Calculated properties

r2SCAN meta-GGA gives Bi₂Ba₂RbO₇ (No. 139) a bulk modulus of 99 GPa.
phonons alone in r²SCAN, at 300 K gives MgScB₄ (No. 191) a mean free path of electrons at 300 K in r2SCAN of 16.2 nm.